| Compound | Space group | Case | Theory | Result |
|---|---|---|---|---|
| ordered In0.6Al0.4Sb | I-4m2, #119 | - | GGA-PBEsol | mass density 5.161 g cm⁻³; average nearest-neighbor distance ⟨dNN⟩ 2.748 Å; lattice constant a 4.513 Å; cell parameter along the c axis 31.82 Å; mean Sb-site bond distance (CN = 4) 2.762 Å |
| CaZrCSe | P3m1 | - | vdW-DF | calculated energy band gap 1.1 eV |
| ordered YIn0.5Ga0.5O3 | P-6m2, #187 | P = 6 GPa | HSE06@PBE | calculated minimum vertical band gap 4.438 eV |
| La2NiZnO6 | R-3, #148 | uniaxial strain ∥ [0001]: -1.5% | MACE-MPA-0 (machine-learned potential) | mean atomic volume 12 Å³/atom |